First-principles data

* Ba3Nb2O5S2 in I4/mmm: DFT-r2SCAN V/N 18 Å³ per atom
* CrMnCo2 in P4/mmm: DFT-r2SCAN Cr 3d orbital occupancy per atom 5.2, barycentre of the filled part of the Cr 3d band referenced to the Fermi energy -2.03 eV, Mn 3d orbital occupancy per atom 5.7, barycentre of the filled part of the Mn 3d band referenced to the Fermi energy -2.42 eV, Co 3d orbital occupancy per atom 7.8, barycentre of the filled part of the Co 3d band referenced to the Fermi energy -2.24 eV